Crystal  Symmetry  Functional  Calculated excess of the least direct gap over the band gap by DD-RSH-CAM [eV]
LiBTeO5  P21/c  DD-RSH-CAM with spin-orbit coupling  0.00
GaSbO4  I41md, tetragonal  DD-RSH-CAM with spin-orbit coupling  0.00
TaSrOF5  Pmmn, orthorhombic  DD-RSH-CAM with spin-orbit coupling  0.00
Cd2I3  P-3m1, trigonal  DD-RSH-CAM with spin-orbit coupling  0.25
B2TeF6  C2, monoclinic  DD-RSH-CAM with spin-orbit coupling  0.00
Al2PbO4  Cm, monoclinic  DD-RSH-CAM with spin-orbit coupling  0.19
ZnCa2LiAsTe2  R3m, rhombohedral  DD-RSH-CAM with spin-orbit coupling  0.00
TlRb3F4  Pm-3m, cubic  DD-RSH-CAM with spin-orbit coupling  0.02
BaCaH4  P21/c  DD-RSH-CAM with spin-orbit coupling  0.17
BiTl3I6  P21/c, monoclinic  DD-RSH-CAM with spin-orbit coupling  0.03
Ir2OsTi2Ge2  F-43m, cubic  DD-RSH-CAM with spin-orbit coupling  0.00
ordered Ga0.2Al0.8As  I-4, tetragonal  DD-RSH-CAM with spin-orbit coupling  0.57
ordered ZnSnSb0.5P1.5  C2, monoclinic  DD-RSH-CAM with spin-orbit coupling  0.00
Rb2Ge2S5  C2/c, monoclinic  DD-RSH-CAM with spin-orbit coupling  0.01
ordered Mg0.5Zn0.5SiP2  I-4, tetragonal  DD-RSH-CAM with spin-orbit coupling  0.00
2H-MoTe2  -  DD-RSH-CAM with spin-orbit coupling  0.15
Ba5Nb2O9(O2)  C2/c  DD-RSH-CAM with spin-orbit coupling  0.00
K2SeS4  C2, monoclinic  DD-RSH-CAM with spin-orbit coupling  0.02
GaZn2Sr2LiN4  P21/m, monoclinic  DD-RSH-CAM with spin-orbit coupling  0.00
In2TlF7  C2/m, monoclinic  DD-RSH-CAM with spin-orbit coupling  0.05
CaSi2B2O8  P-1, triclinic  DD-RSH-CAM  0.39
BiY3O6  R-3, rhombohedral  DD-RSH-CAM with spin-orbit coupling  0.00
MgC2  P42/mnm, tetragonal  DD-RSH-CAM  0.11
BeZn2Si3As6  I-42d  DD-RSH-CAM with spin-orbit coupling  0.00
MgGa2GeN4  Pmn21  DD-RSH-CAM with spin-orbit coupling  0.00
Ac2MgHfS6  P21/c  DD-RSH-CAM with spin-orbit coupling  0.13
RbTh2As3O12  C2/c, monoclinic  DD-RSH-CAM with spin-orbit coupling  0.00
YSiTe3  P-1, triclinic  DD-RSH-CAM with spin-orbit coupling  0.55
Na2HgGeO4  Pmn21  DD-RSH-CAM with spin-orbit coupling  0.22
Y2SrTe4  I-42d, tetragonal  DD-RSH-CAM with spin-orbit coupling  0.00
LaTaO4  C2/c  DD-RSH-CAM with spin-orbit coupling  0.19
Cs2BaSrH6  P21/c  DD-RSH-CAM with spin-orbit coupling  0.00